Computed values

| compound | symmetry | case | theory | remark | result |
|---|---|---|---|---|---|
| 2H-MoTe2 | P63/mmc | Sc on Mo's site | hybrid DFT (HSE06) | - | nearest-neighbor Sc-Te distance (charge state 0) 2.81 Å; Sc off-site displacement, q = 0 0.01 Å; nearest-neighbor Sc-Te distance (charge state -1) 2.81 Å; Sc off-site displacement, q = -1 0.04 Å; nearest-neighbor Sc-Te distance (charge state -2) 2.81 Å; Sc off-site displacement, q = -2 0.05 Å |
| MgO | Fm-3m | recoiling Mg atom, bonded to 6 O, 184-atom cell at 0 K, kicked along [-1 -0.88 -0.23], 42° from pointing at a bonded neighbour, on a line that passes 0.6 Å from the Mg atom 2.9 Å ahead, one trajectory after a recoil of 74 eV | RPBE on r2SCAN geometries | not checked against measurements; may depend on the cell's size, as an interstitial ended nearer an image of its vacancy | stored energy of the relaxed damage 10.30 eV |
| post-reaction complex of the ligand exchange TiH<sub>2</sub>F<sub>2</sub> + SiH<sub>4</sub> → TiH<sub>3</sub>F + SiH<sub>3</sub>F in the gas phase | - | singlet | PBE0-D3(BJ)//ωB97X-D3(BJ) | not checked against measurements | relative enthalpy ΔH at 298 K (isolated reactants taken as zero) 50.9 kJ mol⁻¹ |
| HF-mediated Zr–O bond scission in the ZrO<sub>2</sub> model cluster Zr(OH)<sub>3</sub>-OZr(OH)<sub>3</sub> in water | - | 2 further explicit waters, etchant at 1 mol/L, a path on which the metal first binds the new group | ωB97M-V/C-PCM//B3LYP-D4 | this method missed its lab check; includes the metal's uptake of water; the metal may hold too few waters; forms with a further bridge, which can be much lower, were left out | relative free energy of the product complex (PC) at 25 °C, with the sum of the isolated reactants set to zero -76.6 kJ mol⁻¹ |
| second intermediate species formed as H<sub>3</sub>PO<sub>4</sub> splits the scandium–oxygen bond of ScCl<sub>2</sub>(H<sub>2</sub>O)-OSc(OH)<sub>2</sub>(H<sub>2</sub>O) (a cluster mimicking Sc<sub>2</sub>O<sub>3</sub>) in aqueous solution | - | 3 further explicit waters, etchant at 1 mol/L, a path on which the metal first binds the new group; at this point: with the bond whole and a new group other than water on the metal | B3LYP-D4/C-PCM | - | Sc(central)–O(leaving) bond length 2.363 Å |
| dinickel silicide | Pnma, No. 62 | Zn interstitial (Zn<sub>i</sub>) | RPBE on r2SCAN geometries | not checked against measurements; it pushes an atom of Si off its site | heat of solution of Zn from bulk zinc 3.48 eV |
| P substituting for Mo at the metastable form of the coincidence interface of tetragonal MoSi<sub>2</sub>(110) with O-terminated α-quartz SiO<sub>2</sub>(0001) | - | one solute atom per 1.59 nm², matched at 9:7 surface cells, rotated by 19°, SiO2 strained by 4.4% and 4% | DFT-PBEsol | not checked against measurements; an idealized interface, with no sites tried inside the SiO2; the partner has distorted; the clean interface may be only metastable | solute binding energy at the most stable site relative to a substitutional site in bulk MoSi<sub>2</sub>, negative if bound -6.77 eV |
| reaction Rh(C2H4)2(acac)* → Rh(C2H4)2* + acac* on Rh(111) precovered with 10.2 O per nm² | - | 1.57 nm² cell, acac: acetylacetonate | harmonic transition-state theory on optB88-vdW//rev-vdW-DF2 | the same calculation in rev-vdW-DF2 missed its lab check on clean surfaces' barriers; includes a transfer of charge that depends on the cell, and is probably overstated; may be too fast, as any rise to the separated fragments isn't counted | log10 of the rate constant of the forward reaction in s⁻¹ at 200 °C -4.0; log10 of the rate constant of the forward reaction in s⁻¹ at 300 °C -0.9; log10 of the rate constant of the forward reaction in s⁻¹ at 400 °C 1.3 |
| α-tin(II) oxide | P4/nmm, No. 129 | complex of F incorporated on the O sublattice and a H interstitial (F<sub>O</sub>–H<sub>i</sub>), charge +2 | DFT (r2SCAN) | such values missed their lab check | O 1s initial-state CLS (binding-energy scale, perfect-crystal reference) of one atom at a distance of 1.4 Å from the defect centre 1.22 eV; O 1s initial-state CLS (binding-energy scale, perfect-crystal reference) of one atom at a distance of 2.5 Å from the defect centre 0.49 eV; O 1s initial-state CLS (binding-energy scale, perfect-crystal reference) of one atom at a distance of 3.2 Å from the defect centre 0.45 eV; O 1s initial-state CLS (binding-energy scale, perfect-crystal reference) of one atom at a distance of 3.3 Å from the defect centre 0.53 eV; O 1s initial-state CLS (binding-energy scale, perfect-crystal reference) of one atom at a distance of 3.4 Å from the defect centre 0.58 eV; O 1s initial-state CLS (binding-energy scale, perfect-crystal reference) of one atom at a distance of 3.6 Å from the defect centre 0.34 eV |
| 6-layer MoS<sub>2</sub> in the AbA/BcB/AbA/BcB/CaC/AbA stacking order | - | sites lettered from the bottom, anions in capitals | rev-vdW-DF2 | not checked against measurements; this method probably binds layers somewhat too strongly | interlayer binding energy per interface 22.66 meV Å⁻² |
| NaCl-type AlN with 25% Mg and 12.5% V substitution on the cation sublattice | - | stress-free, one quasi-random Al30Mg12V6N48 cell | DFT (r2SCAN) | the same calculation in r2SCAN+rVV10 missed its lab check | energy above the wurtzite phase 162.7 meV per formula unit |
| zinc-blende GeSi | - | Cr incorporated on the Ge sublattice (CrGe), ordered model, charge -1, 3 unpaired electrons, no free-carrier scattering, 1e20 defects/cm³ | r2SCAN + T-matrix and Boltzmann transport | this method missed its lab check on dopants that give free carriers; leaves out scattering by the defect's spin or reorientation; rough, as its electronic state depends on the k-points; the real, disordered material conducts heat much less well | mean rate of pure mass-difference scattering of phonons by defects at 0.5 THz 0.00078 ns⁻¹; mean rate of pure mass-difference scattering of phonons by defects at 1 THz 0.013 ns⁻¹; mean rate of pure mass-difference scattering of phonons by defects at 1.5 THz 0.073 ns⁻¹; mean rate of pure mass-difference scattering of phonons by defects at 2 THz 0.29 ns⁻¹; mean rate of pure mass-difference scattering of phonons by defects at 3 THz 3.7 ns⁻¹; mean rate of pure mass-difference scattering of phonons by defects at 4 THz 10 ns⁻¹ |